{"formula": "m-zirconia", "case": "Ta(Zr)–Ga(Zr) complex, charge -1, spin 1/2, about C1 symmetry, nucleus: Zr with 7 O at 2.06 to 2.33 Å, 3.27 Å from the atom with the most spin", "xc": "DD-PBE0 on HSE06 geometries", "remark": "hardly checked against measurements for such a metal; the isotropic part is numerically unsure by about 3 MHz; the isotropic part lacks core polarization", "a_iso(⁹¹Zr) [MHz]": 14.5}